Computed values

1. indium monosulfide (space group R3m), 2D sheet, number of layers: 4: HSE06@PBE (remark: doubtful) ionisation energy 6.28 eV
2. Si2N2O (space group Cmc21), (110) surface, 18.9 Å film: HSE06@PBE ionisation energy 7.67 eV